Simulation summary

We ran HSE on orthorhombic ZnSr2S3 in #62 and found that its heat of formation is -1.83 eV per atom.